Computed values

compound & space group & theory & result \\
\hline
BaBiO2F & P21/m & r2SCAN & principal component of the electric field gradient at the barium site 11.5 ×10²¹ V/m²; asymmetry parameter of the electric field gradient at Ba 0.38; unsigned quadrupole coupling constant (QCC) of Ba 65.6 MHz; highest nuclear quadrupole resonance frequency of barium 33.6 MHz; principal component of the electric field gradient at the bismuth site -60.3 ×10²¹ V/m²; asymmetry parameter of the electric field gradient at Bi 0.74 \\
Sr$_2$NaRbBr$_6$ & R3 & r²SCAN+rVV10 & principal component of the electric field gradient at the rubidium site 2.75 ×10²¹ V/m²; asymmetry parameter of the electric field gradient at Rb 0.00; unsigned quadrupole coupling constant (QCC) of Rb 8.87 MHz; highest nuclear quadrupole resonance frequency of rubidium 4.44 MHz; principal component of the electric field gradient at the sodium site 0.073 ×10²¹ V/m²; asymmetry parameter of the electric field gradient at Na 0.00 \\
Ru$_6$YAs$_4$ & P$\bar{6}$m2 & r2SCAN & principal component of the electric field gradient at the yttrium site -2.59 ×10²¹ V/m²; asymmetry parameter of the electric field gradient at Y 0.00 \\
Pt$_6$PdNi$_2$Ca$_3$ & R$\bar{3}$m & r2SCAN & principal component of the electric field gradient at the nickel site 2.28 ×10²¹ V/m²; asymmetry parameter of the electric field gradient at Ni 0.00; unsigned quadrupole coupling constant (QCC) of Ni 8.94 MHz; highest nuclear quadrupole resonance frequency of nickel 4.47 MHz; principal component of the electric field gradient at the palladium site -11.4 ×10²¹ V/m²; asymmetry parameter of the electric field gradient at Pd 0.00 \\
ZnNi$_2$Sc$_2$ & P4/mbm & r2SCAN & principal component of the electric field gradient at the scandium site 2.37 ×10²¹ V/m²; asymmetry parameter of the electric field gradient at Sc 0.04; unsigned quadrupole coupling constant (QCC) of Sc 12.6 MHz; highest nuclear quadrupole resonance frequency of scandium 2.71 MHz; principal component of the electric field gradient at the nickel site 5.06 ×10²¹ V/m²; asymmetry parameter of the electric field gradient at Ni 0.19 \\
Bi$_4$Pt$_3$PdSr$_2$ & P$\bar{4}$m2 & r²SCAN+rVV10 & principal component of the electric field gradient at the strontium site 0.62 ×10²¹ V/m²; asymmetry parameter of the electric field gradient at Sr 0.88; unsigned quadrupole coupling constant (QCC) of Sr 4.57 MHz; highest nuclear quadrupole resonance frequency of strontium 0.712 MHz; principal component of the electric field gradient at the palladium site 0.28 ×10²¹ V/m²; asymmetry parameter of the electric field gradient at Pd 0.00 \\
Ag$_2$Ca$_2$Ba & I4/mmm & r2SCAN & principal component of the electric field gradient at the barium site 1.41 ×10²¹ V/m²; asymmetry parameter of the electric field gradient at Ba 0.00; unsigned quadrupole coupling constant (QCC) of Ba 8.07 MHz; highest nuclear quadrupole resonance frequency of barium 4.03 MHz; principal component of the electric field gradient at the calcium site 0.07 ×10²¹ V/m²; asymmetry parameter of the electric field gradient at Ca 0.00 \\
Ti$_2$CrF$_9$ & C2 & r²SCAN+U & principal component of the electric field gradient at the chromium site -1.42 ×10²¹ V/m²; asymmetry parameter of the electric field gradient at Cr 0.03; unsigned quadrupole coupling constant (QCC) of Cr 5.14 MHz; highest nuclear quadrupole resonance frequency of chromium 2.57 MHz; principal component of the electric field gradient at the titanium site 7.00 ×10²¹ V/m²; asymmetry parameter of the electric field gradient at Ti 0.26 \\
Hg$_4$Rb$_3$F$_{12}$ & Im$\bar{3}$ & r2SCAN & principal component of the electric field gradient at the rubidium site -2.70 ×10²¹ V/m²; asymmetry parameter of the electric field gradient at Rb 0.61; unsigned quadrupole coupling constant (QCC) of Rb 8.71 MHz; highest nuclear quadrupole resonance frequency of rubidium 4.61 MHz; principal component of the electric field gradient at the fluorine site 15.0 ×10²¹ V/m²; asymmetry parameter of the electric field gradient at F 0.04 \\
K2HfBr5Cl & I4mm & r²SCAN+rVV10 & principal component of the electric field gradient at the potassium site 0.21 ×10²¹ V/m²; asymmetry parameter of the electric field gradient at K 0.14; unsigned quadrupole coupling constant (QCC) of K 0.302 MHz; highest nuclear quadrupole resonance frequency of potassium 0.151 MHz; principal component of the electric field gradient at the hafnium site -7.01 ×10²¹ V/m²; asymmetry parameter of the electric field gradient at Hf 0.00 \\
PdNb$_2$Hf & P4mm & r2SCAN & principal component of the electric field gradient at the hafnium site 5.16 ×10²¹ V/m²; asymmetry parameter of the electric field gradient at Hf 0.00; unsigned quadrupole coupling constant (QCC) of Hf 420 MHz; highest nuclear quadrupole resonance frequency of hafnium 90.1 MHz; principal component of the electric field gradient at the palladium site -9.13 ×10²¹ V/m²; asymmetry parameter of the electric field gradient at Pd 0.00 \\
BaAsN & C2/m & r²SCAN+rVV10 & principal component of the electric field gradient at the barium site 9.70 ×10²¹ V/m²; asymmetry parameter of the electric field gradient at Ba 0.74; unsigned quadrupole coupling constant (QCC) of Ba 55.3 MHz; highest nuclear quadrupole resonance frequency of barium 30.1 MHz; principal component of the electric field gradient at the arsenic site 28.1 ×10²¹ V/m²; asymmetry parameter of the electric field gradient at As 0.53 \\
MnV$_3$ & R$\bar{3}$m & r2SCAN & principal component of the electric field gradient at the manganese site -0.45 ×10²¹ V/m²; asymmetry parameter of the electric field gradient at Mn 0.00; unsigned quadrupole coupling constant (QCC) of Mn 3.58 MHz; highest nuclear quadrupole resonance frequency of manganese 1.07 MHz \\
NbInSr$_2$O$_6$ & P2$_1$/c & r2SCAN & principal component of the electric field gradient at the strontium site -4.28 ×10²¹ V/m²; asymmetry parameter of the electric field gradient at Sr 0.57; unsigned quadrupole coupling constant (QCC) of Sr 31.6 MHz; highest nuclear quadrupole resonance frequency of strontium 5.13 MHz; principal component of the electric field gradient at the indium site 0.90 ×10²¹ V/m²; asymmetry parameter of the electric field gradient at In 0.40 \\
La2Mo2O7 & Pnnm & r²SCAN+U & principal component of the electric field gradient at the lanthanum site -11.7 ×10²¹ V/m²; asymmetry parameter of the electric field gradient at La 0.67; unsigned quadrupole coupling constant (QCC) of La 58.3 MHz; highest nuclear quadrupole resonance frequency of lanthanum 11.9 MHz; principal component of the electric field gradient at the molybdenum site -9.71 ×10²¹ V/m²; asymmetry parameter of the electric field gradient at Mo 0.27 \\
BeLuKTe$_3$ & Cmcm & r²SCAN+rVV10 & principal component of the electric field gradient at the potassium site 0.27 ×10²¹ V/m²; asymmetry parameter of the electric field gradient at K 0.16; unsigned quadrupole coupling constant (QCC) of K 0.399 MHz; highest nuclear quadrupole resonance frequency of potassium 0.200 MHz; principal component of the electric field gradient at the lutetium site 8.45 ×10²¹ V/m²; asymmetry parameter of the electric field gradient at Lu 0.39 \\
CrMnAgS$_4$ & Imma & r2SCAN & principal component of the electric field gradient at the silver site -0.82 ×10²¹ V/m²; asymmetry parameter of the electric field gradient at Ag 0.05; principal component of the electric field gradient at the manganese site -1.72 ×10²¹ V/m²; asymmetry parameter of the electric field gradient at Mn 0.51; unsigned quadrupole coupling constant (QCC) of Mn 13.7 MHz; highest nuclear quadrupole resonance frequency of manganese 3.93 MHz \\
AlAu$_3$ & C2/m & r2SCAN & principal component of the electric field gradient at the aluminum site 1.14 ×10²¹ V/m²; asymmetry parameter of the electric field gradient at Al 0.45; unsigned quadrupole coupling constant (QCC) of Al 4.04 MHz; highest nuclear quadrupole resonance frequency of aluminum 1.17 MHz \\
ScHf2Ir4Zn & R-3m & r2SCAN & principal component of the electric field gradient at the scandium site -0.20 ×10²¹ V/m²; asymmetry parameter of the electric field gradient at Sc 0.00; unsigned quadrupole coupling constant (QCC) of Sc 1.06 MHz; highest nuclear quadrupole resonance frequency of scandium 0.228 MHz; principal component of the electric field gradient at the hafnium site 1.57 ×10²¹ V/m²; asymmetry parameter of the electric field gradient at Hf 0.00 \\
C$_2$H$_8$N$_8$O$_6$Sr & C2/c & r²SCAN+rVV10 & principal component of the electric field gradient at the strontium site -2.21 ×10²¹ V/m²; asymmetry parameter of the electric field gradient at Sr 0.98; unsigned quadrupole coupling constant (QCC) of Sr 16.3 MHz; highest nuclear quadrupole resonance frequency of strontium 2.49 MHz; principal component of the electric field gradient at the carbon site 1.49 ×10²¹ V/m²; asymmetry parameter of the electric field gradient at C 0.34 \\
Sn$_2$Ag$_3$GeTe$_6$ & C2/m & r²SCAN+rVV10 & principal component of the electric field gradient at the tin site -0.63 ×10²¹ V/m²; asymmetry parameter of the electric field gradient at Sn 0.43; principal component of the electric field gradient at the germanium site 0.34 ×10²¹ V/m²; asymmetry parameter of the electric field gradient at Ge 0.69; unsigned quadrupole coupling constant (QCC) of Ge 1.59 MHz; highest nuclear quadrupole resonance frequency of germanium 0.255 MHz \\
GaCaGe & P6$_3$/mmc & r2SCAN & principal component of the electric field gradient at the gallium site 3.89 ×10²¹ V/m²; asymmetry parameter of the electric field gradient at Ga 0.00; unsigned quadrupole coupling constant (QCC) of Ga 16.1 MHz; highest nuclear quadrupole resonance frequency of gallium 8.05 MHz; principal component of the electric field gradient at the germanium site -3.28 ×10²¹ V/m²; asymmetry parameter of the electric field gradient at Ge 0.00 \\
MoIn4 & Im-3m & r2SCAN & principal component of the electric field gradient at the molybdenum site 0.00 ×10²¹ V/m²; principal component of the electric field gradient at the indium site -34.1 ×10²¹ V/m²; asymmetry parameter of the electric field gradient at In 0.00; unsigned quadrupole coupling constant (QCC) of In 636 MHz; highest nuclear quadrupole resonance frequency of indium 106 MHz \\
Zn$_3$Ag$_2$Hf & P6/mmm & r2SCAN & principal component of the electric field gradient at the hafnium site 16.8 ×10²¹ V/m²; asymmetry parameter of the electric field gradient at Hf 0.00; unsigned quadrupole coupling constant (QCC) of Hf 1368 MHz; highest nuclear quadrupole resonance frequency of hafnium 293 MHz; principal component of the electric field gradient at the silver site -3.81 ×10²¹ V/m²; asymmetry parameter of the electric field gradient at Ag 0.00 \\
LaCaLiS$_3$ & Pnma & r2SCAN & principal component of the electric field gradient at the lithium site 0.034 ×10²¹ V/m²; asymmetry parameter of the electric field gradient at Li 0.85; unsigned quadrupole coupling constant (QCC) of Li 0.033 MHz; highest nuclear quadrupole resonance frequency of lithium 0.018 MHz; principal component of the electric field gradient at the calcium site 1.26 ×10²¹ V/m²; asymmetry parameter of the electric field gradient at Ca 0.56 \\
NbVO4 & P21/c & r²SCAN+U & principal component of the electric field gradient at the niobium site -5.15 ×10²¹ V/m²; asymmetry parameter of the electric field gradient at Nb 0.08; unsigned quadrupole coupling constant (QCC) of Nb 39.9 MHz; highest nuclear quadrupole resonance frequency of niobium 6.64 MHz; principal component of the electric field gradient at the vanadium site -7.36 ×10²¹ V/m²; asymmetry parameter of the electric field gradient at V 0.21 \\
Ni$_8$BAs$_2$ & C2/m & r2SCAN & principal component of the electric field gradient at the boron site 0.82 ×10²¹ V/m²; asymmetry parameter of the electric field gradient at B 0.25; unsigned quadrupole coupling constant (QCC) of B 0.803 MHz; highest nuclear quadrupole resonance frequency of boron 0.406 MHz; principal component of the electric field gradient at the arsenic site 3.55 ×10²¹ V/m²; asymmetry parameter of the electric field gradient at As 0.47 \\
Mg$_2$Bi$_3$Sb$_3$O$_{14}$ & R$\bar{3}$m & r2SCAN & principal component of the electric field gradient at the bismuth site -26.6 ×10²¹ V/m²; asymmetry parameter of the electric field gradient at Bi 0.59; unsigned quadrupole coupling constant (QCC) of Bi 271 MHz; highest nuclear quadrupole resonance frequency of bismuth 43.9 MHz; principal component of the electric field gradient at the antimony site -14.9 ×10²¹ V/m²; asymmetry parameter of the electric field gradient at Sb 0.18 \\
NpSi & Cmcm & r2SCAN & principal component of the electric field gradient at the silicon site -3.09 ×10²¹ V/m²; asymmetry parameter of the electric field gradient at Si 0.73 \\
SnIn$_4$MgS$_8$ & R3m & r2SCAN & principal component of the electric field gradient at the magnesium site -0.03 ×10²¹ V/m²; principal component of the electric field gradient at the tin site -1.87 ×10²¹ V/m²; asymmetry parameter of the electric field gradient at Sn 0.00 \\
RhPdB & C2/m & r2SCAN & principal component of the electric field gradient at the rhodium site -1.61 ×10²¹ V/m²; asymmetry parameter of the electric field gradient at Rh 0.17; principal component of the electric field gradient at the palladium site -2.97 ×10²¹ V/m²; asymmetry parameter of the electric field gradient at Pd 0.44; unsigned quadrupole coupling constant (QCC) of Pd 47.4 MHz; highest nuclear quadrupole resonance frequency of palladium 13.7 MHz \\
MnSrGe & P4/nmm & r2SCAN & principal component of the electric field gradient at the strontium site 1.85 ×10²¹ V/m²; asymmetry parameter of the electric field gradient at Sr 0.00; unsigned quadrupole coupling constant (QCC) of Sr 13.6 MHz; highest nuclear quadrupole resonance frequency of strontium 2.27 MHz; principal component of the electric field gradient at the manganese site 1.25 ×10²¹ V/m²; asymmetry parameter of the electric field gradient at Mn 0.00 \\